First-principles data

Formula & Space group & Method & Calculated bandgap [eV] \\
\hline
TiLaSiO$_{5}$ & C2/c & HSE06 hybrid DFT & 3.01 \\
PbTe$_{3}$ & I4/mmm & HSE06 hybrid DFT & 0.00 \\
Pt$_{5}$Co$_{2}$Fe & Pbam & r2SCAN meta-GGA & 0.00 \\
RhCa$_{2}$N$_{2}$ & C2/m & HSE06 hybrid DFT & 0.24 \\